First-principles data

We ran r2SCAN+rVV10 on XeF₂ precursor or reactant on an unpassivated monoclinic HfO₂(1̄11) surface (intact molecule, surface coverage 0.76 nm^-2) (remark: at best metastable, as a reacted form is lower in r2SCAN+rVV10) and found that its q_ads (Bader, net) is 0.00 e and its vacuum level shift upon adsorption is -0.41 eV. When the SiCl₃/W(110) adsorption system is calculated with rev-vdW-DF2 (remark: some starts fell apart, so it may be short-lived), the total net Bader charge summed over the adsorbate atoms is -0.58 e, the adsorbate-induced work function change, one adsorbate per 1.14 nm² is 0.06 eV and the harmonic ν_max of the adsorbate is 512 cm^-1. When CoCp(CO)2 adsorbed on Si-terminated CoSi2(111) precovered with 16.1 Si per nm² (slab area 1.49 × 10⁻¹⁴ cm² per cell) is calculated with rev-vdW-DF2, the total net Bader charge summed over the adsorbate atoms is -0.40 e, the adsorption-induced work function change is -0.72 eV and the harmonic ν_max of the adsorbate is 3160 cm^-1. We ran rev-vdW-DF2 on SiHCl₂ on Co/Si-terminated CoSi(100) at an initial Co adatom coverage of 20.5 × 10¹⁴ cm⁻² (slab area 1.17 × 10⁻¹⁴ cm² per cell) (remark: an adsorbed state may be short-lived) and found that its total net Bader charge summed over the adsorbate atoms is -0.18 e, its adsorption-induced work function change is -0.08 eV and its harmonic ν_max of the adsorbate is 1476 cm^-1. When OCH₃ adsorbed on silanol-terminated α-cristobalite SiO₂(101), 4.9 single (non-geminal) silanols per nm² (intact molecule, surface coverage 0.61 nm^-2) is calculated with r2SCAN+rVV10, the q_ads (Bader, net) is 0.03 e, the vacuum level shift upon adsorption is -0.37 eV and the magnitude of the net Hirshfeld spin moment on the adsorbate is 0.98 μB. We ran rev-vdW-DF2 on O₂ on the (0001) surface of ruthenium precovered with 2.9 C₂H₅ species per nm² (slab area 1.02 × 10⁻¹⁴ cm² per cell) (remark: an adsorbed state may be short-lived; it may split as it lands; the search may have missed a lower arrangement of the layer) and found that its total net Bader charge summed over the adsorbate atoms is -0.87 e, its adsorption-induced work function change is 0.29 eV and its harmonic ν_max of the adsorbate is 683 cm^-1. We ran rev-vdW-DF2 on Ir(111)-adsorbed BHN(C(CH₃)(NCH₃))(CH₃) (remark: some starts fell apart, so it may be short-lived) and found that its total net Bader charge summed over the adsorbate atoms is -0.01 e, its adsorbate-induced work function change, one adsorbate per 1.03 nm² is -1.43 eV and its harmonic ν_max of the adsorbate is 3039 cm^-1. We ran rev-vdW-DF2 on CH2CH(CH2)O adsorbed on Mo(111) and found that its total net Bader charge summed over the adsorbate atoms is -1.33 e, its adsorbate-induced work function change, one adsorbate per 1.2 nm² is -0.07 eV and its harmonic ν_max of the adsorbate is 2875 cm^-1. We ran rev-vdW-DF2 on Ru(CH₃CH(CH₂)CH₃)Cl(CO)₃/RuAl(100) (Al-terminated) and found that its total net Bader charge summed over the adsorbate atoms is -1.83 e, its adsorbate-induced work function change, one adsorbate per 1.61 nm² is 0.60 eV and its harmonic ν_max of the adsorbate is 3014 cm^-1. We ran r2SCAN+rVV10 on SiH₂I₂ on a Si(100)-(2×1) slab whose dimers each hold one OH and one H, with all OH on the same side of the row (intact molecule, surface coverage 0.85 nm^-2) and found that its q_ads (Bader, net) is 0.03 e and its vacuum level shift upon adsorption is 0.22 eV. We ran rev-vdW-DF2 on Al(CH₃)₃ on the Al-terminated CuAl₂(001) slab (θ phase, initial Cl adatom density 8.2 per nm²) (slab area 1.46 × 10⁻¹⁴ cm² per cell) (remark: the surface itself rearranges) and found that its total net Bader charge summed over the adsorbate atoms is 0.10 e, its adsorption-induced work function change is -0.36 eV and its harmonic ν_max of the adsorbate is 3096 cm^-1. When H₂O on GaN(101̄0) where each outermost Ga holds one NH₂ and each outermost N holds one H (intact molecule, surface coverage 1.01 nm^-2) is calculated with r2SCAN+rVV10, the q_ads (Bader, net) is -0.07 e and the vacuum level shift upon adsorption is -0.16 eV. When Hf(HN(CH3)2)N adsorbed on Hf/N-terminated HfN(100) is calculated with rev-vdW-DF2 (remark: the program warned about an electronic state), the total net Bader charge summed over the adsorbate atoms is -0.33 e, the adsorbate-induced work function change, one adsorbate per 1.03 nm² is -0.68 eV and the harmonic ν_max of the adsorbate is 3345 cm^-1. When TaCl adsorbed on Al-terminated Al3Ta(110) is calculated with rev-vdW-DF2, the total net Bader charge summed over the adsorbate atoms is -0.88 e, the adsorbate-induced work function change, one adsorbate per 1.4 nm² is 0.46 eV and the harmonic ν_max of the adsorbate is 371 cm^-1. When (benzene)(1,3-cyclohexadiene)ruthenium adsorbed on hydroxylated monoclinic ZrO2(-111), with 4.5 bridging OH per nm² (intact molecule, surface coverage 0.75 nm^-2) is calculated with r2SCAN+rVV10, the q_ads (Bader, net) is 0.03 e and the vacuum level shift upon adsorption is -0.50 eV. We ran rev-vdW-DF2 on adsorbed cyclo-CH₂CHCHCHCHCH on the (111) surface of nickel and found that its total net Bader charge summed over the adsorbate atoms is -0.28 e, its adsorbate-induced work function change, one adsorbate per 0.85 nm² is -1.20 eV and its harmonic ν_max of the adsorbate is 3041 cm^-1.